{"compound": "B1 magnesium monoxide", "system": "Pb_Mg defect, charge +1, spin 1/2, about Oh symmetry, nucleus: Mg with 6 O at 2.06 to 2.16 Å, 3.06 Å from the atom with the most spin, mean of 12 alike", "method": "r2SCAN on HSE06 geometries", "remark": "the isotropic part lacks core polarization", "²⁵Mg isotropic hyperfine coupling constant [MHz]": 0.60, "axial component b of the ²⁵Mg hyperfine tensor (A∥ = A_iso + 2b) [MHz]": -0.06}